GGA-PBEsol run on Co₃GeSi (Cmcm) finished: unit cell dimension a = 2.797 angstrom, lattice parameter b = 11.62 angstrom, unit-cell parameter c = 7.209 angstrom, mass per unit volume = 7.865 g/cm^3, average nearest-neighbor distance ⟨dNN⟩ = 2.295 angstrom, minimum first-shell coordination distance d_min of Si = 2.266 angstrom
GGA-PBEsol run on Mg₃HgN₂O (P4/mmm) finished: minimum optical phonon frequency ω_min at the Γ point (imaginary modes negative) = 106.9 cm^-1
SevenNet-l3i5 (machine-learned potential) run on Ti3Mn5Co3Zn (P3m1) finished: formation energy from the elements = -0.29 eV atom⁻¹
LAK run on Ag₂CuSbS₄ (I4̄2m) finished: calculated VBM–CBM gap = 0.26 eV